{"compound": "amorphous silicon oxycarbide with 9% C and no H (modelled as Si42C10O64)", "system": "reaction Si-C + HBr → Si-Br + H-C of one molecule with one Si-C bond, at the bond with the lowest transition state found", "method": "r2SCAN+rVV10", "remark": "barely checked against measurements; the glass is a bond-switching model; probably about 0.2 eV too low, to judge by coupled cluster on molecules; the molecule may have easier ways to react", "energy barrier relative to the most stable pre-reaction complex at the bond [eV]": 1.36}
{"compound": "Ga7AlAs8", "space_group": "#216", "system": "C atom occupying an As lattice site, site 16e of an ordered alloy, neighbours 1×Al and 3×Ga, ⟨d⟩ = 2.45 Å", "method": "DD-RSH-CAM + a hydrogenic model with r2SCAN's band mass", "remark": "spin-orbit coupling matters here, and is left out; this method missed its lab check", "(−1/0) defect level above the top of the valence band [eV]": 0.04, "(−1/0) defect level below the bottom of the conduction band [eV]": 1.67}